First-principles data

Crystal & Symmetry & System & Theory & E_vac − E_CBM [eV] & expt. \\
\hline
hexagonal Gd₂O₃ & #164 & (11-20) slab, 3.7 Å film & DFT-HSE06 & 1.40 & Gd2O3 (Ia-3): electron affinity 2.5 eV \\
Li₂TlCl₃ & - & (010)-oriented slab, about 8 Å thick (on the ordered crystal's own axes), with In for the outermost Tl & TASK & 1.91 & - \\
VOF & #92 & (001) slab, 12.1 Å film & DFT-HSE06 & 3.08 & - \\
MgHgTe₂ & #31 & (100) slab, 6.9 Å film & DFT-HSE06 & 3.52 & - \\